Simulation summary

Formula  Symmetry  Functional  Result
Ba₂O₆PbZr  P4/mmm, no. 123  GGA-PBEsol  frequency of the lowest Γ-point optical mode (negative values denote imaginary frequencies) 68.47 cm-1
CdMg₅O₆  Cm, no. 8  HSE06@PBE  calculated lowest direct band-gap energy E_dir 3.505 eV